Formula; Space group; System; Method; Remark; Result
aqueous species Sb(H₂PO₄)(OH)₅⁻; -; "octahedral, singlet, ligand bound by 1 phosphoryl O, protonated at phosphoryl O ×2; ligand, in any protonation state: phosphate"; B3LYP-D4/C-PCM with no outer waters; -; "bond distance d(O–H) for the H with the most positive atomic charge 0.972 angstrom; ZPE correction 277.9 kJ/mol; coordination number of antimony 6"
monoclinic O₂Zr; P2₁/c; complex of N incorporated on the O sublattice and N incorporated on the O sublattice, charge-state-specific ground-state geometry; HSE; "the spin is unsure; not checked against measurements"; "relaxation volume for q = +2, EF at the VBM 4.5 Å^3; V_rel (q = +2, EF = CBM) 3.3 Å^3"
cubic La2O3; Ia-3; Nb on La's site, on the 24d site with 6 O neighbours at a mean 2.45 Å; HSE; -; "nearest-neighbor Nb-O distance (charge state +2) 1.95 angstrom; magnitude of the Nb displacement from its lattice site for defect charge +2 0.01 angstrom; nearest-neighbor Nb-O distance (charge state +1) 1.99 angstrom; magnitude of the Nb displacement from its lattice site for defect charge +1 0.01 angstrom; nearest-neighbor Nb-O distance (charge state 0) 1.93 angstrom; magnitude of the Nb displacement from its lattice site for defect charge 0 0.77 angstrom"
gas-phase protolysis TaH3Cp2 + CH3OH → TaH2(CH3O)Cp2 + H2; -; -; ωB97X-D3(BJ); -; "activation entropy at 298 K and 1 bar relative to the separated reactants on the singlet surface -165.8 J/(mol K); ΔE_ZPE (singlet TS minus separated reactants) -3.7 kJ/mol"
barium-doped HfO₂ in the polar Pca2_1 phase, Ba on 6.25% of cation sites with compensating V_O on 3.12% of O sites; -; εxx = εyy = 0% referred to the polar phase's (111) plane, this phase's own lowest-energy orientation, one SQS realization, Hf₃₀Ba₂O₆₂; r2SCAN+rVV10; not checked against measurements; energy difference from the polar Pca2_1 film, E − E_film(Pca2_1) 0.0 meV per formula unit
hydrogen-terminated 4H-SiC(0001) with one Si-H bond per top-layer Si atom; -; etch step (*C)3Si• + CF4(g) → (*C)3SiF + CF3(g) (the dangling bond taking F from CF4), lateral cell size: 0.98 nm²; RPBE//r2SCAN+rVV10; "r2SCAN+rVV10 missed its lab check on barriers; on the hexagonally stacked one of this polytype's two terraces; semilocal DFT tends to lower or remove radicals' barriers"; "E_act (adsorbed reactants → TS) 1.06 eV; TS energy relative to isolated reactants 1.08 eV; backward activation energy Ea,b (adsorbed products as reference) 1.94 eV"
Y₂Si₂O₇ in the amorphous state; -; reaction Si-O + NH3 → Si-NH2 + H-O of one molecule with one Si-O bond, initial state with the molecule next to one representative site: d(Si–O) = 1.67 Å, ∠Si–O–Si = 123°, attacked Si neighbors 4 O, leaving O neighbors 2 Si; r2SCAN+rVV10; "a learned potential made the glass; other bonds change too"; "d(Si–O) between the attacked and leaving atoms 1.72 angstrom; distance from the molecule-derived N to the attacked Si site 2.63 angstrom; N–H distance (N from the molecule, H the transferred atom) 1.01 angstrom; internuclear distance r from the migrating H to the leaving-group O 2.06 angstrom"
Ru solute at the Σ19(331)[1-10] STGB in fcc Cu; -; on Cu sites, solute coverage 0.9 atoms/nm²; r²SCAN; -; "d_min(Ru-Cu) 2.55 angstrom; Bader partial charge on the Ru solute -0.23 e; expansion normal to the boundary relative to the clean boundary 0.00 angstrom"